First-principles data

crystal, space group, theory, remark, E_f [eV/atom]
CrLiSe₂, "P-3m1, no. 164", WC, -, -0.8
Sc2SiSe, R-3m, r2SCAN meta-GGA, -, -1.3
Co₂RhFe, "P4/mmm, no. 123", RPA@PBEsol, doubtful: it includes the strain energy of another functional's geometry, 0.0
HfSb, "R3m, no. 160", SCAN, doubtful: it includes the strain energy of another functional's geometry, -0.4
PdCs₂F₃I, "Amm2, no. 38", SevenNet-l3i5 (machine-learned potential), -, -1.9
NiRu₄V₅, "P4/mmm, no. 123", PET-OMat-S (machine-learned potential), -, -0.2
BaSr3S4, P4/mmm, r2SCAN meta-GGA, -, -2.4
Cd₂SiGeP₃Bi, "P1, no. 1", r2SCAN meta-GGA, -, -0.1
RuMoGe, "P-6m2, no. 187", RPA@r²SCAN, -, -0.2
WTi₄N₅, "I4/mmm, no. 139", MACE-MPA-0 (machine-learned potential), -, -1.4
Ga₂Pt₂ScMg, "P-3m1, no. 164", r²SCAN-L, -, -0.9
GeAs2S2Te2, Pmm2, TM, doubtful: it includes the strain energy of another functional's geometry, 0.0